Cl6CsKNb [P-31c, #163]
functional: r2SCAN+rVV10
electron DOS mass mde: 4.3 mₑ
CB effective density of states at 300 K: 2.3e+20 per cm³
energy separation to the next conduction band of the same spin: 0.00 eV
absolute energy difference between the majority- and minority-spin conduction band edges: 0.43 eV
effective mass of holes: 11 mₑ
hole density-of-states effective mass: 5.7 mₑ

LaBi2IO8 [Cmmm]
functional: r2SCAN
electron DOS mass mde: 1.0 mₑ
CB effective density of states at 300 K: 2.6e+19 per cm³
energy separation between the two lowest conduction bands: 2.30 eV
effective mass of holes: 0.96 mₑ
hole density-of-states effective mass: 1.7 mₑ
VB effective density of states at 300 K: 5.3e+19 per cm³

O7P2V [Fdd2, #43]
functional: r2SCAN+U
electron DOS mass mde: 13 mₑ
CB effective density of states at 300 K: 1.1e+21 per cm³
energy separation to the next conduction band of the same spin: 0.10 eV
hole density-of-states effective mass: 24 mₑ
VB effective density of states at 300 K: 3e+21 per cm³
ΔE to next VB (same spin): 1.83 eV

MoNa2O8PTb [Ibca, #73]
functional: r2SCAN
electron DOS mass mde: 5.5 mₑ
CB effective density of states at 300 K: 3.3e+20 per cm³
energy separation between the two lowest conduction bands: 0.00 eV
effective mass of holes: 12 mₑ
hole density-of-states effective mass: 9.4 mₑ
VB effective density of states at 300 K: 7.3e+20 per cm³

Cl3O2Re [Pnnm, #58]
functional: r2SCAN+rVV10
electron DOS mass mde: 20 mₑ
CB effective density of states at 300 K: 2.2e+21 per cm³
energy separation between the two lowest conduction bands: 0.00 eV
effective mass of holes: 13 mₑ
hole density-of-states effective mass: 14 mₑ
VB effective density of states at 300 K: 1.3e+21 per cm³

As2GaK2Na [Ibam, #72]
functional: r2SCAN+rVV10
electron DOS mass mde: 0.20 mₑ
CB effective density of states at 300 K: 2.2e+18 per cm³
energy separation between the two lowest conduction bands: 0.37 eV
effective mass of holes: 1.5 mₑ
hole density-of-states effective mass: 3.5 mₑ
VB effective density of states at 300 K: 1.7e+20 per cm³

PbRb2S4U [P2/m, #10]
functional: r2SCAN+rVV10
electron DOS mass mde: 4.4 mₑ
CB effective density of states at 300 K: 2.3e+20 per cm³
energy separation to the next conduction band of the same spin: 0.07 eV
effective mass of holes: 2.6 mₑ
hole density-of-states effective mass: 5.4 mₑ
VB effective density of states at 300 K: 3.1e+20 per cm³

Br5K4Rb [I4/mmm, #139]
functional: r2SCAN+rVV10
electron DOS mass mde: 0.38 mₑ
CB effective density of states at 300 K: 5.9e+18 per cm³
energy separation between the two lowest conduction bands: 0.58 eV
effective mass of holes: 3.6 mₑ
hole density-of-states effective mass: 5.8 mₑ
VB effective density of states at 300 K: 3.5e+20 per cm³